We ran hybrid DFT (HSE06) on RbScSe$_{2}$ in P6$_{3}$/mmc and found that its computed least direct gap is 3.14 eV, its computed band gap with spin-orbit coupling is 2.18 eV and its computed least direct gap with spin-orbit coupling is 2.98 eV.

We ran hybrid DFT (HSE06) on LaYTi2O6 in Pmc21 and found that its computed least direct gap is 2.19 eV.

When Ba2(O2)F2 in C2/m is calculated with hybrid DFT (HSE06), the computed least direct gap is 4.90 eV and the computed band gap with spin-orbit coupling is 4.89 eV.

We ran hybrid DFT (HSE06) on La2MgZnTe5 in Cmc21 and found that its computed least direct gap is 1.57 eV, its computed band gap with spin-orbit coupling is 1.13 eV and its computed least direct gap with spin-orbit coupling is 1.30 eV.

When K$_{2}$ReBr$_{2}$Cl$_{4}$ in C2/m is calculated with r2SCAN+rVV10, the computed least direct gap is 1.93 eV and the computed band gap with spin-orbit coupling is 1.59 eV.

We ran hybrid DFT (HSE06) on KCuPu$_{2}$S$_{4}$ in Cmcm and found that its computed least direct gap is 1.45 eV.

When Nb$_{2}$Po$_{4}$OCl$_{10}$ in P$\bar{1}$ is calculated with r2SCAN+rVV10, the computed least direct gap is 0.95 eV and the computed band gap with spin-orbit coupling is 0.98 eV.

We ran hybrid DFT (HSE06) on BaCo2Si2O7 in C2/c and found that its computed least direct gap is 4.65 eV.

When Rb$_{2}$PbRhCl$_{8}$ in P$\bar{1}$ is calculated with hybrid DFT (HSE06), the computed least direct gap is 0.87 eV.

We ran hybrid DFT (HSE06) on Cs$_{2}$Ag$_{2}$TiSe$_{4}$ in C222 and found that its computed least direct gap is 2.67 eV and its computed band gap with spin-orbit coupling is 2.11 eV.

When C$_{7}$H$_{8}$N$_{2}$O$_{3}$S in P$\bar{1}$ is calculated with hybrid DFT (HSE06), the computed least direct gap is 3.58 eV and the computed band gap with spin-orbit coupling is 3.33 eV.

When Ba$_{2}$FeOsO$_{6}$ in R$\bar{3}$m is calculated with hybrid DFT (HSE06), the computed least direct gap is 2.63 eV.